Crystal	Symmetry	Case	Functional	Mean surface energy [J/m²]	Mean tensile surface stress averaged over directions [N/m]
BaMo2(PO4)3	R-3c	(10-11) surface, ending in PO2 over O and, on the other side, ending in O over Mo	DFT-r2SCAN	1.13	1.1